First-principles data

Zr₅Al₂Sb (space group No. 69), Sn-on-Sb substitution (Sn_Sb), 1 out of 4
functional: LDA
remark: doubtful: it includes the strain energy of another functional's geometry
substitution energy: 0.66 eV

CrB-type ScSi, Fe-on-Sc substitution (Fe_Sc), 1 out of 14
functional: PBEsol
substitution energy: 2.54 eV

ZrTi₂Pt₃Si₃ (space group No. 156), As-on-Si substitution (As_Si) (site 1 of 3), 1 out of 12
functional: HSE06
remark: doubtful: it includes the strain energy of another functional's geometry
substitution energy: 1.28 eV

AuGaS₂ (space group No. 166), As-on-S substitution (As_S), 1 out of 14
functional: WC
remark: doubtful: it includes the strain energy of another functional's geometry
substitution energy: 2.13 eV

NbSe2 (space group P63/mmc), Pd substituting for Nb (site 2 of 2), 1 in 16
functional: OFR2
remark: doubtful: it includes the strain energy of another functional's geometry
substitution energy: 2.06 eV

Ba₂InGaO₅ (space group No. 46), Zn-on-Ga substitution (Zn_Ga), 1 out of 4
functional: HSE06
remark: doubtful: it includes the strain energy of another functional's geometry
substitution energy: 3.64 eV

NaAg₃TiTe₄ (space group No. 215), Mn-on-Ag substitution (Mn_Ag), 1 out of 12
functional: r2SCAN
substitution energy: -0.24 eV

Ba₄PbSeI₂ (space group No. 10), Cl-on-I substitution (Cl_I) (site 1 of 2), 1 out of 8
functional: r2SCAN
substitution energy: -0.49 eV